When Cs₂SO₄ [No. 164] is calculated with HSE, the calculated band gap Eg is 6.67 eV. We ran r²SCAN on the scandium palladium hydride ScPdH₃ [No. 63] and found that its mean atomic volume is 9.0 A^3/atom.